Simulation summary

* free-standing Al2O3(001) (θ parent phase, C2/m, thickness of 3 cation layers), indexed on a 11.8 × 2.9 × 5.6 Å cell, bare: r2SCAN+rVV10 (remark: not checked against measurements) bond length averaged over cation layer 1 counting inward from the surface with the higher vacuum level E_vac 1.778 Å, bond length averaged over cation layer 2 counting inward from the surface with the higher vacuum level E_vac 1.831 Å, bond length averaged over cation layer 3 counting inward from the surface with the higher vacuum level E_vac 1.850 Å
* scandium trialuminide (space group Pm-3m), freestanding [111]-oriented nanowire, 0.46 nm in diameter,, 7 atoms per repeat, as Al5Sc2: r2SCAN (remark: partly reconstructed from the ideal cut; magnetic here, unlike the bulk, perhaps spuriously; its moments gain little, and may vanish with more k-points; a lower magnetic state may have been missed) Fermi-level DOS per atom 0.636 states/(eV atom)
* Ga(OH)2(H2O)–AsH2 + H3O⁺(aq) (Ga–As acid hydrolysis, GaAs cluster model), 4 further explicit waters, etchant at 1 mol/L, hydrolysis: PBE0-D3(BJ)/SMD//B3LYP-D4 (remark: this method missed its lab check; no saddle was found, so a constrained structure stands in for it; in ωB97M-V/SMD it lies below a neighboring minimum, so is no barrier from that side; includes the metal's uptake of water; the metal may hold too few waters) Gibbs free energy change ΔG on going from the separated reactants to the second TS (Ga–As scission) at 25 °C 5.5 kJ mol⁻¹
* monoclinic hafnium oxide (space group P21/c), C(i), charge -1, spin 1/2, about C1 symmetry, nucleus: Hf with 7 O at 2.11 to 2.31 Å and 1 C at 2.17 Å, 2.17 Å from the atom with the most spin: PBEsol on HSE06 geometries (remark: this charge is never the stable one) net unpaired spin inside the atomic Voronoi polyhedron 0.028 electrons